Computed values

Formula & Space group & System & experimental value & Theory & Computed E$_g$ [eV] \\
\hline
intermetallic MgZrPdZn & F$\bar{4}$3m & (110) slab, film thickness 13.7 Å & - & HISS & 0.00 \\
A15 Ta$_3$Sn & - & - & band gap 0 eV (A15, a metal, no gap) & r2SCAN-L & 0.00 \\
marcasite-type OsTe$_2$ & - & (010) slab, film thickness 6.4 Å & - & DFT-HSE06 & 0.55 \\
HgAsP & R3m & (11$\bar{2}$0) slab, film thickness 10.2 Å & - & DFT-HSE06 & 0.28 \\
LaSeO$_3$F & P2$_1$/m & (010) slab, film thickness 3.7 Å & - & HSE12s & 4.91 \\
intermetallic Co$_2$Pt & Pnma & (100) slab, film thickness 10.3 Å & - & HSE03 & 0.00 \\
nickel copper telluride NiCuTe & F$\bar{4}$3m & (110) slab, film thickness 4.1 Å & - & DFT (LDA) & 0.00 \\
Mo2SSeTe2 & #8 & nanosheet, number of layers: 4 & - & DFT-r2SCAN & 0.82 \\
MnFeCo3PtNi2 & P2/m & - & - & DFT-r2SCAN & 0.00 \\
intermetallic YNi$_4$Ga$_2$Al & R$\bar{3}$m & (11$\bar{2}$0) slab, film thickness 4.0 Å & - & DFT-r2SCAN & 0.00 \\
Ta2VMo3 & R-3m & - & - & DFT-r2SCAN & 0.00 \\
intermetallic YZrZn$_2$ & Fm$\bar{3}$m & (110) slab, film thickness 7.2 Å & - & DFT-r2SCAN & 0.00 \\
intermetallic AgCu$_9$ & Pmmm & (110) slab, film thickness 8.3 Å & - & DFT-r2SCAN & 0.00 \\
intermetallic Co$_2$PtNi$_2$ & C2/m & (001) slab, film thickness 8.1 Å & - & DFT-HSE06 & 0.00 \\
calcium palladium germanide CaPd$_4$Ge$_2$ & P4$_2$/mnm & (001) slab, film thickness 7.7 Å & - & r2SCAN-L & 0.00 \\
CaMgLa2 & P4/mmm & (110) surface, 5.7 Å film & - & r2SCAN+D3(BJ)-ATM & 0.00 \\